Calculated properties

An In atom (bonded to 6 O at 2.07 to 2.31 Å) in low-density non-crystalline InGaZnO4 (mass density 4.75 g/cm³) (quenched structure 5, no defects) was studied in HSE06 on r2SCAN geometries (remark: such values missed their lab check, which had only other elements; a learned potential made the glass), where its QCC C_Q for In-115 equals 232 MHz. Within HSE06, a Fe interstitial defect in α-quartz SiO2 (charge +1, spin 3/2, about C2 symmetry, nucleus: Si with 4 O at 1.60 to 1.65 Å, 3.25 Å from the atom with the most spin, mean of 2 alike) (remark: the isotropic part lacks core polarization) is found to have an isotropic hyperfine constant a(²⁹Si) of -0.27 MHz and an anisotropic ²⁹Si hyperfine constant b (A∥ = a + 2b) of -0.44 MHz. A C atom (in C2H5Zn; bonded to 2 H, C and Zn) of the adsorbed product of the step ZnEt2 → ZnEt* + Et* on clean (110) surface of molybdenum (surface concentration Γ = 0.89 nm⁻²) was studied in RPBE ΔSCF on r2SCAN+rVV10 geometries (remark: its lab check passed, but had no case like this; the product may have lower forms; a charge-transfer final state, so the main line may lie higher), where its carbon 1s electron binding energy below the Fermi level after calibration against a single experimental peak equals 283.26 eV.